First-principles data

Crystal; Space group; Case; Theory; Remark; Result
CoSi; P2_13; free-standing (110) slab, 1.24 nm thick,, 24 layers of atoms, both sides ending in Si and cut 0.58 Å out from the next Co/Si plane, temperature 300 K, conduction along [001]; PBEsol on rescaled r²SCAN geometries; "not checked against measurements; functionals differ widely on its moments"; "ballistic conductance per width (Fermi level shifted by -0.2 eV) 4.59 G₀/nm; ballistic conductance per width (Fermi level shifted by -0.1 eV) 4.62 G₀/nm; ballistic conductance per width (Fermi level shifted by +0.1 eV) 4.44 G₀/nm; ballistic conductance per width (Fermi level shifted by +0.2 eV) 3.53 G₀/nm"
VSi2; P6_222; free-standing (0001) slab, 0.21 nm thick,, thickness 1 ML, temperature 300 K, current direction [10-10]; PBEsol on rescaled r²SCAN geometries; not checked against measurements; "ballistic conductance per width (Fermi level shifted by -0.2 eV) 4.62 G₀/nm; ballistic conductance per width (Fermi level shifted by -0.1 eV) 4.27 G₀/nm; ballistic conductance per width (Fermi level shifted by +0.1 eV) 3.12 G₀/nm; ballistic conductance per width (Fermi level shifted by +0.2 eV) 3.38 G₀/nm"
W; Im-3m; free-standing (100) slab, 3.01 nm thick,, 19 atomic layers thick, [001] transport direction, T = 300 K; RPBE on rescaled r²SCAN geometries; not checked against measurements; "ballistic conductance per width (Fermi level shifted by -0.2 eV) 24.5 G₀/nm; ballistic conductance per width (Fermi level shifted by -0.1 eV) 25.8 G₀/nm; ballistic conductance per width (Fermi level shifted by +0.1 eV) 27.1 G₀/nm; ballistic conductance per width (Fermi level shifted by +0.2 eV) 26.6 G₀/nm"
Cu; Fm-3m; free-standing (100) slab, 1.79 nm thick,, 10 atomic layers thick, [011] transport direction, T = 300 K; r2SCAN; not checked against measurements; "ballistic conductance per width 27.0 G₀/nm; ballistic conductance per cross-sectional area 1.17 ×10¹⁵ S/m²; ratio to the bulk's ballistic conductance per area 0.995; ratio to the bulk's conductivity (at the same constant relaxation time) 0.941"